{"formula": "gas-phase reaction WF6 + Si(OOH)(OSiH3)3 → W(OOSi(OSiH3)3)F5 + HF", "case": "second reactant: a molecular model of a hydroperoxide; surface modeled: silica", "xc": "PW6B95-D3(BJ)//ωB97X-D3(BJ)", "remark": "not checked against measurements", "ΔH of reaction at 298 K [kJ mol⁻¹]": 18.0}